Formula & System & Theory & Result \\
\hline
reaction of CoCl2 with N2H4 to form Co(NH2NH)Cl and HCl in the gas phase & - & ωB97X-D3(BJ) & interatomic distance R(Co-N) of the newly created bond in the first product 1.79 Å; MBO of the newly formed Co–N bond in product 1 1.19; Hirshfeld stockholder charge on the first product's cobalt atom 0.37 e; interatomic distance R(H-Cl) of the newly created bond in the second product 1.28 Å; MBO(H–Cl) for the new bond in the second product 0.99 \\
gaseous Co(NH2)⁻ & quartet, anion of: amidocobalt & ωB97X-D3(BJ) & cobalt–nitrogen distance 1.905 Å \\
gaseous Co(NMe2)2⁻ & triplet, anion of: bis(dimethylamido)cobalt & ωB97X-D3(BJ) & distance from central Co to ligand N 1.874 Å; angle N-Co-N 180 degrees \\
gaseous Co(NH2)2⁻ & triplet, anion of: diamidocobalt & ωB97X-D3(BJ) & distance from central Co to ligand N 1.894 Å; angle N-Co-N 180 degrees \\
gaseous Co(NMe2)2 & name: bis(dimethylamido)cobalt & ωB97X-D3(BJ) & distance from central Co to ligand N 1.823 Å; angle N-Co-N 180 degrees \\